First-principles data

- W3MoSi8 in Cmmm, +0.5% biaxial strain in the (100) plane: DFT-PBE volume 13.8 A^3/atom
- TiWO5 in Pm, -2% biaxial strain in the (001) plane: DFT-PBEsol volume 11.6 A^3/atom
- orthorhombic Hg<sub>4</sub>Zn<sub>4</sub>CuCo in Cmm2, -1.2% [100] uniaxial strain: DFT-PBE volume 20.6 A^3/atom
- indium gallium zirconium selenide In7GaZrSe7 in P3m1: r²SCAN+rVV10 volume 28.5 A^3/atom